Calculated properties

CaZn₂As₂ in P3̄m1, no. 164, 2 GPa by DFT (PBEsol) => ΔV/V_0 -2.875 %
RbLaO₂ in R3̄m, no. 166, 2.5 GPa by DFT (PBEsol) => ΔV/V_0 -3.260 %
4H-Ag in P63/mmc, at 5 GPa by DFT (PBEsol) => ΔV/V_0 -3.738 %
w-BN in P6₃mc, no. 186, 6 GPa by DFT (PBEsol) => ΔV/V_0 -1.497 %
B₂NP in P3m1, no. 156, 1.5 GPa by r2SCAN meta-GGA => ΔV/V_0 -0.662 %
delta-AuSn in P63/mmc, at 4 GPa by DFT (PBEsol) => ΔV/V_0 -3.902 %
AlB2-type HfB2 in P6/mmm, at 2.5 GPa by DFT (PBEsol) => ΔV/V_0 -0.935 %
ScAuGe in P6₃mc, no. 186, 5 GPa by DFT (PBEsol) => ΔV/V_0 -3.991 %